At the r2SCAN molecular dynamics level, the recoil ejection of MoBr from the surface of pristine Mo(110) after an uptake of 7.2 Br atoms nm⁻² (11.04 eV outward recoil normal to the surface applied to all of MoBr including shared ligands, one trajectory, 10 Mo-Mo, 1 Mo-Br, 2 Br-Mo bonds to the surface, Mo 2.07 Å below the highest atom, A = 0.84 nm², T = 0 K) shows an upward displacement of the MoBr after 15.76 fs of 0.540 Å, an upward displacement of the MoBr after 32.77 fs of 1.06 Å, an upward displacement of the MoBr after 51.35 fs of 1.55 Å, an upward displacement of the MoBr after 71.94 fs of 2.02 Å, an upward displacement of the MoBr after 99 fs of 2.56 Å and an upward displacement of the MoBr after 128.31 fs of 3.05 Å.